First-principles data

- thortveitite-type lutetium disilicate(110), against: SiC: band alignment (HSE06, as a correction to r2SCAN) CBO with respect to cubic SiC (HSE06) 2.68 eV, HSE06 VBO for holes coming from cubic SiC 1.63 eV, HSE06 minimum band offset with respect to cubic SiC 1.63 eV
- Pt2TeSeS2 [Pmc21]: r2SCAN+D4 formation enthalpy -0.40 eV per atom
- MoRe2AlSi [I4mm]: DFT (r2SCAN) mean atomic volume 14.1 A^3/atom
- In2Ti2O7 [Fd-3m]: DFT (r2SCAN) formation enthalpy -2.54 eV per atom
- CaNi2Al4Si3 [P-3m1]: DFT (r2SCAN) net magnetization 0.00 μB per atom
- NaAcTe2 [Fm-3m]: r2SCAN+rVV10 mean atomic volume 31.9 A^3/atom
- ZnTe doped to 10^18.5 cm⁻³ with arsenic, grown at 900 °C in 10^0 bar of hydrogen with the anion chemical potential a fraction 0.1 of the way from the anion-poor to the anion-rich limit, and subsequently annealed at 375 °C: VASP (PBEsol) log10 p (cm^-3) 18.44, log₁₀ of the concentration of compensating charges in cm⁻³ 14.09, dopant supersaturation -0.960 eV
- ZnGaON [P3m1]: hybrid DFT (HSE06) formation enthalpy -1.06 eV per atom
- Li4Sc5Po6Te4(001) [C2/m]: r2SCAN+rVV10 work function φ 3.75 eV
- (Zn, S)-codoped GaP (10^17.5 and 10^17.3 cm⁻³, respectively) grown at 1000 °C and an anion share of 0: VASP (PBEsol) (remark: in holes, at the solubility limit) base-10 logarithm of the doping limit per cm³ 19.87
- cation-first AlSb-on-GaSb heterojunction at a strain of +0.9%: our DFT code (r2SCAN) (remark: positive if it keeps its carrier in the second material) valence band offset 0.391 eV, ΔEc 0.727 eV
- H in Rh with 10 ppm Pt at 143 °C and +0.8 GPa: DFT (PBE) (remark: positive pressure is hydrostatic tension) diffusion barrier 0.474 eV, Eb of the trap 0.000372 eV
- solid solution of 35 mol% CdSe in CdTe, P-doped at a level of 10^18.5 cm⁻³, after growth at 1000 °C with anion share 0.3: VASP (PBEsol with hybrid band edges) log10 p (cm^-3) 16.15, log₁₀ of the concentration of compensating charges in cm⁻³ 18.42, log₁₀ of the solute saturation concentration in cm⁻³ 18.68, dopant supersaturation -0.0688 eV
- SnNbS2(0001) [P-6m2]: DFT (r2SCAN) E_surf 0.03 J/m2
- GeH2(OMe)2, 200 °C: our DFT code (PBE-D3) TS energy on the oxide surface 0.26 eV, energy of reaction on the oxide -0.15 eV, log10 of the oxide selectivity 0.13, log10 hole-coating exposure (Pa·s) 5.24
- Gd2Co2I [P-6m2]: DFT (r2SCAN) mean atomic volume 23.9 A^3/atom